GaInLu2O6 (C2/m, No. 12) / TM (remark: doubtful: it includes the strain energy of another functional's geometry) / energy of mixing from GaLuO3 and InLuO3 in the Cmcm structure 11.27 meV/atom